CaPdP [P63/mmc] was studied in PET-OMat-S (machine-learned potential), where its enthalpy of formation equals -1.01 eV/atom.
Within HSE06, tetragonal CdMg4S5 [I-4m2] (remark: doubtful: it includes the strain energy of another functional's geometry) is found to have an enthalpy of formation of -1.38 eV/atom.
triclinic AgLi3Cs2Cl4I2 [P1] was studied in PBEsol, where its enthalpy of formation equals -1.56 eV/atom.
Within LDA, Sr4SnSe5 [R-3m] is found to have an enthalpy of formation of -1.89 eV/atom.
Li2CdThTe4 [P2/m] was studied in PET-MAD-S 1.6 (machine-learned potential), where its enthalpy of formation equals -1.07 eV/atom.
Within rev-vdW-DF2, tetragonal In2AuZr [P4/mmm] is found to have an enthalpy of formation of -0.39 eV/atom.
FeIrRh3 [Cm] was studied in PET-OMat-S (machine-learned potential) (remark: not the ground state), where its enthalpy of formation equals -0.04 eV/atom.
Within WC, monoclinic Fe2MgO3 [C2/m] (remark: not the ground state; doubtful: it includes the strain energy of another functional's geometry) is found to have an enthalpy of formation of -1.62 eV/atom.